| compound | symmetry | system | functional | remark | result |
|---|---|---|---|---|---|
| Pt2NiGe | Fmmm | r2SCAN structure, axes a < b < c | hybrid DFT (HSE06) | - | (ρ₀λ)_a, constant mean free path 58.3 ×10⁻¹⁶ Ω m²; ρ₀λ product along b (constant mean free path approximation) 44.6 ×10⁻¹⁶ Ω m²; ρ₀λ product along c (constant mean free path approximation) 47.1 ×10⁻¹⁶ Ω m²; ρ·λ (constant-MFP model, with ρ taken as 3/Tr σ) 49.3 ×10⁻¹⁶ Ω m² |
| Ge-H bond cleavage in Ge(SiH3)3-H (SiGe cluster model) by aqueous OH⁻ | - | 3 additional explicit water molecules, 1 M etchant, direct pathway without adduct formation | B3LYP-D4/C-PCM | this method missed its lab check; ωB97M-V's barriers for Ge and SiGe are far above those from measured etch rates | free energy rise between the two structures that determine the ωB97M-V barrier (25 °C) 129.5 kJ/mol |
| a-In-Zn-O (cation ratio In:Zn = 1:2) | - | O atom (bonded to 2 In and 2 Zn; 3.56 Å from the defect) at an O vacancy (charge +2; the missing O was bonded to 2 In and 2 Zn; nearest metals In at 2.2 Å, Zn at 2.3 Å, Zn at 2.4 Å, In at 2.6 Å and Zn at 3.4 Å) | HSE06 on r2SCAN geometries | such values missed their lab check; a learned potential made the glass; includes a lasting rearrangement of the glass | ¹⁷O C_Q 2.09 MHz |
| cubic Sc2O3 | - | As interstitial | hybrid DFT (HSE06) | a lower state may be missing; the guest may have taken a host atom's site; a further charge may be stable; this method missed its lab check | lowest stable charge state -3 e |
| gaseous ZrCp2Et2 | - | - | PBE0-D3(BJ) | - | permanent dipole moment 1.34 D; highest occupied molecular orbital eigenvalue, ε_HOMO -6.32 eV; calculated E_gap (HOMO-LUMO) 5.18 eV; zero-point vibrational energy 780.6 kJ/mol; standard molar entropy at 298 K 532 J/(mol K); harmonic frequency of the strongest IR band 819 cm⁻¹ |
| low-density amorphous InGaZnO4 (5.53 g/cm³) | - | Zn atom (neighbours O at 1.93, 1.96, 1.97 and 2.09 Å; nearest metal In at 3.00 Å; 2.29 Å from the defect) at interstitial H (charge +1; as a hydroxyl; nearest metals Zn at 2.3 Å, Ga at 2.4 Å, Zn at 2.8 Å, Zn at 2.9 Å and Zn at 3.1 Å) | DFT (r2SCAN) | such values missed their lab check; a learned potential made the glass | nuclear quadrupole coupling constant C_Q of ⁶⁷Zn 25.2 MHz; quadrupole asymmetry parameter η 0.74 |
| vacuum-separated HfO2 (001) slab containing 6 cation planes and constructed from the non-centrosymmetric orthorhombic structure (space group Pca2_1) | - | polar direction [001], H2O taken up on top and bottom (2 each per 26 Å² cell), faces identified by the polarization of the freshly cut slab | r2SCAN+rVV10 | not checked against measurements; the film left that phase as it relaxed, and what it became depends on the search | expansion (+) or contraction (−) of the 1–2 cation layer spacing relative to bulk (numbering starts at the face the polarization points toward) -8.2 %; expansion (+) or contraction (−) of the 2–3 cation layer spacing relative to bulk (numbering starts at the face the polarization points toward) 11.9 %; expansion (+) or contraction (−) of the 3–4 cation layer spacing relative to bulk (numbering starts at the face the polarization points toward) -8.8 %; expansion (+) or contraction (−) of the 4–5 cation layer spacing relative to bulk (numbering starts at the face the polarization points toward) 11.9 %; expansion (+) or contraction (−) of the 5–6 cation layer spacing relative to bulk (numbering starts at the face the polarization points toward) -8.2 % |
| CH2NCCH* → CHCNCH* + H* on Ru(10-11) | - | - | rev-vdW-DF2 | - | transition-state C–H bond length for the bond being broken 1.58 Å; TS imaginary mode frequency with a frozen slab (absolute value) 779 cm⁻¹; transition-state net Bader charge of the adsorbate -0.91 e; ZPE correction to the forward barrier -0.17 eV |
| a-SiO2 with CH3 bonded to surface Si at 4.1 groups/nm² | - | O atom (in a molecule with no bond to the surface; bonded to P) of intact adsorbed BuPO3H2, adsorption density 0.69 nm⁻² | r2SCAN on r2SCAN+rVV10 geometries | one small patch, and a learned potential made the glass | Bader atomic charge q(O) in the electronic ground state -1.48 e; Bader charge on core-ionised O, counting the hole's positive charge -0.82 e; adsorbate Bader electron gain in the core-hole state (overstates charge transfer) 0.07 |
| elementary step Mo(NH2)F2* → Mo(NH2)F* + F* on β-Mo2N(001) (Mo/N termination) | - | - | harmonic transition-state theory on r2SCAN+rVV10//rev-vdW-DF2 | the same calculation in rev-vdW-DF2 missed its lab check on barriers | log10 of the forward rate coefficient in s⁻¹ at 200 °C 6.9; log10 of the forward rate coefficient in s⁻¹ at 300 °C 7.9; log10 of the forward rate coefficient in s⁻¹ at 400 °C 8.6; log10 of the site-normalized backward rate constant in s⁻¹ at unit coverages, 300 °C 8.6 |
| bare Co(0001) slab | - | C atom (bonded to 3 H and C) of intact adsorbed acetic acid, adsorption density 1.19 nm⁻² | r2SCAN+rVV10 | - | shortest C–H bond length 1.09 Å; largest bond length d(C–H) 1.10 Å; d_C-C 1.48 Å; height relative to the topmost heavy atom of the surface before adsorption 3.9 Å |
| In-Ga-Zn oxide (amorphous, 1:3:2 metal atomic ratio) | - | Ga atom (bonded to 4 O; 2.67 Å from the defect) at an O vacancy holding two H (charge +2; as one H on metal and a hydroxyl; the missing O was bonded to 2 In and 1 Ga; nearest metals Ga at 1.9 Å, In at 2.1 Å, In at 2.2 Å, Ga at 3.2 Å and Ga at 3.2 Å) | DFT (r2SCAN) | such values missed their lab check; a learned potential made the glass | gallium-71 quadrupolar coupling C_Q 18.1 MHz; quadrupole asymmetry parameter η 0.48 |
| titanium-doped HfO2, monoclinic P21/c polymorph, 6.25% cation-site doping | - | coherent with the (111) plane of the polar phase at 0% biaxial strain, in its own most stable orientation, one SQS supercell (Hf30Ti2O64) | r2SCAN+rVV10 | the monoclinic phase is strongly distorted | crystal volume per cation-sublattice site 34.63 Å3; in-plane film stress, averaged over the two in-plane directions (tensile > 0) 2.4 GPa |
| isolated He⁰–Pd⁰ atom pair | - | lowest-energy electronic solution found, vs. two non-interacting atoms | scalar-relativistic LDA | not checked against measurements | pair interaction energy at an interatomic distance of 0.7 Å 64.07 eV; pair interaction energy at an interatomic distance of 0.8 Å 37.76 eV; pair interaction energy at an interatomic distance of 0.9 Å 22.31 eV; pair interaction energy at an interatomic distance of 1 Å 12.98 eV; pair interaction energy at an interatomic distance of 1.1 Å 7.323 eV; pair interaction energy at an interatomic distance of 1.2 Å 3.931 eV |
| hydroxyl-covered monoclinic ZrO2(-111) with a bridging OH density of 4.5 × 10¹⁴ cm⁻² | - | surface Zr atom (bonded to 6 O, and to O of the adsorbate; 1.7 Å below the adsorbate-free surface's top heavy atom) beside reacted acetic acid (split into C2H3O2 (on Zr) and H (on O)), adsorption density 0.75 nm⁻² | HSE06 ΔSCF on r2SCAN+rVV10 geometries | its lab check passed, but had no case like this; its calibration, in a metal, may not carry over; other products may be lower; less sure for a transition metal in a compound | Zr 3d5/2 BE (vs. E_vac of the adsorbate-free surface, one-point calibration to experiment) 186.28 eV |
| the gas-phase ion-pair formation e⁻ + Ru(OMe)2 → Ru(OMe)⁺ + OCH3⁻ + e⁻ | - | - | CCSD(T)//ωB97X-D3(BJ) | not checked against measurements | 0 K thermochemical limit for the reaction 9.34 eV |